YCu4Ga8 (I4/mmm); r2SCAN; colour CIELAB (L*) 88; colour CIELAB (a*) 0.00; colour CIELAB (b*) 0.00; colour CIELAB (C*) 1
Cs2Y2NpSe6 (C2/m); r²SCAN+rVV10; electron effective mass 6.30 electron masses